Calculated properties

According to HSE, rocksalt RbF (001) in Fm-3m (5.7 Å film) has an electron affinity of 0.64 eV.